First-principles data

Q: What does r2SCAN+rVV10 give for amorphous Nb37Al35La28 oxide (remark: a learned potential made the glass; this method failed its lab check; its conductivities tend to be low)?
A: The thermal conductivity at 100 K from Allen-Feldman theory is 0.394 W m⁻¹ K⁻¹, the thermal conductivity at 150 K from Allen-Feldman theory is 0.548 W m⁻¹ K⁻¹, the thermal conductivity at 200 K from Allen-Feldman theory is 0.659 W m⁻¹ K⁻¹, the thermal conductivity at 250 K from Allen-Feldman theory is 0.739 W m⁻¹ K⁻¹, the thermal conductivity at 400 K from Allen-Feldman theory is 0.873 W m⁻¹ K⁻¹ and the thermal conductivity at 500 K from Allen-Feldman theory is 0.916 W m⁻¹ K⁻¹.

Q: What does r2SCAN+rVV10 give for a-Ta<sub>0.61</sub>Zr<sub>0.39</sub>O<sub>2.305</sub> (remark: a learned potential made the glass; this method failed its lab check; its conductivities tend to be low)?
A: The thermal conductivity at 600 K from Allen-Feldman theory is 0.913 W m⁻¹ K⁻¹.

Task: estimate the r2SCAN+rVV10 result for amorphous Al53Hf29Si18 oxide (remark: a learned potential made the glass; this method failed its lab check; its conductivities tend to be low).
Answer: thermal conductivity at 600 K from Allen-Feldman theory 1.12 W m⁻¹ K⁻¹

Task: estimate the r2SCAN+rVV10 result for a-C-H (9 at.% H, balance C, 3.464 g/cm3) (remark: a learned potential made the glass; the glass is under strong stress; this method failed its lab check; its conductivities tend to be low).
Answer: thermal conductivity at 600 K from Allen-Feldman theory 4.29 W m⁻¹ K⁻¹